Fe6O7F5 (space group P1) / r2SCAN+U / hole effective mass at 7° from [10−1] 1.8 m₀ / hole effective mass at 19° from [1−10] 7.3 m₀ / hole effective mass at 18° from [110] 17 m₀
melilite-type Ca2MgGe2O7 / DFT (r2SCAN) / basal-plane hole effective mass 14 m₀ / m*h,∥c 5.0 m₀
La2MnSbO7 (space group Imma) / r2SCAN+U / m*h,∥c 0.77 m₀ / mh* (∥ a) 5.4 m₀ / effective hole mass parallel to b 5.5 m₀
C13H13BrO3 (space group Cc) / r2SCAN+rVV10 / hole effective mass at 9° from [10−1] 16 m₀ / hole effective mass at 13° from [101] 21 m₀ / effective hole mass parallel to b 22 m₀